Simulation summary

formula, system, method, remark, result
amorphous SiO2 with 4.1 OH per nm², "reaction O-H* + HfCp2Me2 → O-Hf(C5H5)2Me* + CH4 (HfCp2Me2 = bis(cyclopentadienyl)dimethylhafnium) at a full inhibitor layer of butylphosphonic acid (bound by BuPO3H2 + OH* → PC4H10O3* + H2O; 3.4 per nm²), 1.45 nm² cell", optB88-vdW//r2SCAN+rVV10, "not checked against measurements; from a constrained structure, not a true saddle; one patch of a glass that a learned potential made; the slab has a lower form", "ΔE_TS (vs. separated reactants) 2.36 eV; barrier height measured from the adsorbed state 3.46 eV; inhibitor-induced shift in transition-state energy (inhibited minus uninhibited surface, each at its best site) 3.42 eV"
amorphous Si3N4 with 4.3 NH2 and 4.3 NH per nm², "reaction [C5H7O2]* + WF6 → F* + [C5H7O2]WF5 at a full inhibitor layer of acetylacetone (enol) (bound by Hacac + NH2* → C5H7O2* + NH3; 3.4 per nm²), less one molecule per cell,, 1.16 nm² cell", optB88-vdW//r2SCAN+rVV10, "not checked against measurements; from a constrained structure, not a true saddle; its edge-sharing tetrahedra may be unusually reactive; one patch of a glass that a learned potential made; the slab has a lower form", ΔE_TS (vs. separated reactants) 1.97 eV; barrier height measured from the adsorbed state 2.57 eV
bare Ru(0001), "reaction Hf(NEtMe)4 → Hf(NEtMe)3* + NEtMe* (Hf(NEtMe)4 = tetrakis(ethylmethylamido)hafnium) at a full inhibitor layer of acetic acid (bound by AcOH → C2H3O2* + ½ H2; 7.6 per nm²), less one molecule per cell,, 1.57 nm² cell", rev-vdW-DF2//r2SCAN+rVV10, "not checked against measurements; from a constrained structure, not a true saddle", "ΔE_TS (vs. separated reactants) 3.48 eV; barrier height measured from the adsorbed state 4.08 eV; inhibitor-induced shift in transition-state energy (inhibited minus uninhibited surface, each at its best site) 5.80 eV"
bare W(110), "reaction Mo(C6H6)2 → C12H11Mo* + H* (by C-H scission) at a full inhibitor layer of butanethiol (bound by BuSH → C4H9* + S* + ½ H2; 2.7 per nm²), 1.48 nm² cell", r2SCAN+rVV10, "not checked against measurements; a structure isn't fully relaxed; from a constrained structure, not a true saddle; the inhibitors move aside, over an unknown barrier; the top may be a constrained point on the way into the layer; the true top may be higher", "ΔE_TS (vs. separated reactants) 1.46 eV; inhibitor-induced shift in transition-state energy (inhibited minus uninhibited surface, each at its best site) 5.31 eV"